First-principles data

unsupported 5-cation-layer HfO<sub>2</sub> (-111) slab cleaved from the monoclinic P21/c phase, 3 H<sub>2</sub>O adsorbed on each surface per 44 Å² cell / r2SCAN+rVV10 (remark: not checked against measurements) / surface stress σ<sub>s</sub> parallel to the 6.69 Å side of the cell (+ tensile, − compressive): 1.14 N/m / surface stress τ transverse to the 6.69 Å unit-cell edge (τ > 0 tensile): 1.16 N/m / shear surface stress along the 6.69 Å cell edge (absolute value): 0.01 N/m